First-principles data

PBEsol gives Au2In (Cmc21) a DOS within ~0.2 eV of EF of 0.295 states/eV per atom, a Voigt–Reuss–Hill shear modulus of 23.35 GPa, a Young's modulus (Voigt–Reuss–Hill average) of 65.19 GPa, a ν (Hill average) of 0.396, a vL (polycrystal) of 3.034 km s⁻¹ and a polycrystalline shear wave velocity of 1.258 km s⁻¹.
PBEsol predicts that the (100) surface plane of tetragonal Cu2USi2 (I4/mmm, No. 139) (3.9 Å thick) has a surface energy of 2.0 J/m².
HSE06 gives tetragonal Ga2SiTe (I-42d, No. 122) (remark: doubtful) an electron effective mass of 0.17 m0.
HISS gives the (11-20) surface of EuAuAs (P63/mmc) (8.8 Å film) a net magnetic moment μ of 2.3 μB/atom.